crystal	case	method	remark	total electron impact ionisation cross-section at 100 eV [Å²]	total electron impact ionisation cross-section at 200 eV [Å²]	total electron impact ionisation cross-section at 500 eV [Å²]	total electron impact ionisation cross-section at 1000 eV [Å²]
gaseous Zr(OH)4	name: tetrahydroxozirconium	binary-encounter-Bethe (BEB) theory on G0W0 levels//ωB97X-D3(BJ)	not checked against measurements	13.0	11.0	6.79	4.20
gaseous PtCl4	name: platinum tetrachloride	binary-encounter-Bethe (BEB) theory on G0W0 levels//ωB97X-D3(BJ)	not checked against measurements	18.8	14.7	8.56	5.16
gaseous In(CF3)3	name: tris(trifluoromethyl)indium	binary-encounter-Bethe (BEB) theory on G0W0 levels//ωB97X-D3(BJ)	not checked against measurements	18.5	17.2	11.6	7.43
gaseous GaHCl2	name: dichlorohydridogallium	binary-encounter-Bethe (BEB) theory on G0W0 levels//ωB97X-D3(BJ)	not checked against measurements	9.47	7.59	4.63	2.89
gaseous InF2	name: indium difluoride	binary-encounter-Bethe (BEB) theory on G0W0 levels//ωB97X-D3(BJ)	not checked against measurements	6.66	6.08	4.05	2.59
gaseous NbCl5(py)	name: pentachloro(pyridine)niobium	binary-encounter-Bethe (BEB) theory on G0W0 levels//ωB97X-D3(BJ)	not checked against measurements	34.0	26.5	15.3	9.22
gaseous SiMe3(OEt)	name: ethoxytrimethylsilane	binary-encounter-Bethe (BEB) theory on G0W0 levels//ωB97X-D3(BJ)	not checked against measurements	19.9	15.7	9.14	5.52
gaseous SbO2(OH)	name: hydroxodioxoantimony	binary-encounter-Bethe (BEB) theory on G0W0 levels//ωB97X-D3(BJ)	not checked against measurements	8.85	7.41	4.54	2.80
gaseous GaCl3(PH3)	name: trichloro(phosphine)gallium	binary-encounter-Bethe (BEB) theory on G0W0 levels//ωB97X-D3(BJ)	not checked against measurements	16.8	13.2	7.79	4.78
gaseous CH2=CF	name: 1-fluorovinyl radical	binary-encounter-Bethe (BEB) theory on G0W0 levels//ωB97X-D3(BJ)	not checked against measurements	5.50	4.64	2.86	1.77
gaseous Sc(NCO)3	name: tris(isocyanato)scandium	binary-encounter-Bethe (BEB) theory on G0W0 levels//ωB97X-D3(BJ)	not checked against measurements	17.0	14.5	8.97	5.56
gaseous La(OAc)3	name: tris(acetato)lanthanum	binary-encounter-Bethe (BEB) theory on G0W0 levels//ωB97X-D3(BJ)	not checked against measurements	28.1	23.5	14.3	8.83